Calculated properties

At the GGA-PBEsol level, Sr3Ti2SnO9 in No. 123 shows a ΔH_f of -2.95 eV per atom.
At the r2SCAN meta-GGA level, Ge5Si9 in C2 (+0.8% biaxial strain in the (001) plane) shows a harmonic mean of the directional hole effective masses of 0.190 m0, an energy relative to the unstrained structure of 1.582 meV/atom and an average in-plane stress (σ_xx + σ_yy)/2 (tensile > 0) of 1.498 GPa.